DFT results

Task: estimate the r2SCAN result for rhombohedral InGaZnO4 (R3m) with B substituting for 11.1% of the Zn (1.4×10²¹ dopants per cm³) (ordered uncharged dopants of point symmetry m, crystal with separate gallium and zinc layers, r2SCAN-optimized lattice of the undoped material, spin-orbit effects ignored) (remark: the same calculation in HSE06 missed its lab check; another form is close in energy, and other methods may prefer it).
Answer: calculated band-gap change ΔEg for jellium electron doping of the pure host to the same carrier concentration -0.002 eV, optical bandgap increase of the undoped host with as many excess electrons in a homogeneous neutralizing background 1.355 eV, optical effective mass m*_opt of the dopant-free host with as many extra electrons and a uniform neutralizing background 0.465 m₀ and bare plasma frequency ωp of the dopant-free host with equally many electrons in jellium 2.01 eV

Q: What does RPBE//rev-vdW-DF2 give for HCOO adsorbate on Ru(10-15) predosed with 0.6 p-cymene per square nanometre (1.69 nm² cell, cymene: p-cymene) (remark: the same calculation in rev-vdW-DF2 missed its lab check on clean surfaces; the search may have missed a lower arrangement of the layer)?
A: The formation energy taking H2O(g), CH4(g) and H2(g) as reference states is 0.97 eV.

Q: What does PBEsol give for diffusion of the pair of substitutional Cu and a vacancy on Si sites in bulk C11b MoSi2 (remark: not checked against measurements)?
A: The Em is 0.52 eV.

Q: What does r2SCAN ΔSCF give for the Ga_As–S_As pair in zinc-blende gallium monoarsenide (charge -1, atom: Ga with 4 Ga at 2.35 to 2.37 Å, part of the defect) (remark: such values missed their lab check, which had only other elements; one k-point can split like atoms by about 0.3 eV)?
A: The EB(Ga 2p) − EB(Ga 2p, perfect crystal) is -1.97 eV, the initial-state term of ΔEB(Ga 2p) (defective minus perfect crystal) is -1.58 eV and the final-state contribution to the Ga 2p core-level shift relative to the perfect crystal is -0.39 eV.

Q: What does ωB97M-V/C-PCM//B3LYP-D4 give for the aqueous etching reaction in which HF acts with H3PO4 to split the Si–N bond of Si(NH2)(OH)2-NHSiH3 (a model cluster for Si3N4) (3 additional explicit water molecules, 1 M preassociated etchant, associative pathway) (remark: this method missed its lab check)?
A: The Gibbs energy ΔG at 25 °C of the third intermediate (an adduct) referenced to infinitely separated reactants is -73.0 kJ mol⁻¹, the relative Gibbs energy of TS4 (3 H transfers, 25 °C, separated reactants taken as zero) is -7.5 kJ mol⁻¹, the ΔG(separated reactants → adduct Int4) at 25 °C is -12.7 kJ mol⁻¹, the Gibbs free energy of the fifth transition state (Si–O bond cleavage) relative to the separated reactants at 25 °C is -7.5 kJ mol⁻¹, the Gibbs free energy of the fifth intermediate (adduct) relative to the separated reactants at 25 °C is -54.4 kJ mol⁻¹ and the Gibbs free energy change from the separated reactants to the product complex at 25 °C is -82.4 kJ mol⁻¹.

Q: What does RPBE ΔSCF on r2SCAN+rVV10 geometries give for a surface Ti atom (bonded to 5 N, and to Zn of the adsorbate; level with the adsorbate-free surface's top heavy atom; one of 2 alike) beside the adsorbed product of the step ZnEt2 → ZnEt* + Et* on clean TiN(100) surface (at a coverage of 0.86/nm²) (remark: its lab check passed, but had no case like this; the product may have lower forms)?
A: The titanium 2p3/2 core-electron binding energy shift (ΔCEBE) from the same level in the substrate is -0.05 eV.

Task: estimate the DD-PBE0 result for interstitial hydrogen in amorphous indium niobium oxide (In:Nb = 5:1) (remark: a learned potential made the glass; not checked against measurements; in r2SCAN it would probably ionise first at some sites).
Answer: site-to-site standard deviation of the lowest H hopping barrier, metal-to-metal hops, q = -1 0.37 eV

Q: What does r2SCAN give for a Zn atom (bonded to 4 O at 1.90 to 2.01 Å) in amorphous In-Zn oxide (In:Zn = 1:2) (defect-free, quenched sample 3) (remark: such values missed their lab check; a learned potential made the glass)?
A: The ⁶⁷Zn quadrupole coupling C_Q (eQV_zz/h) is -16.9 MHz and the EFG asymmetry parameter η is 0.78.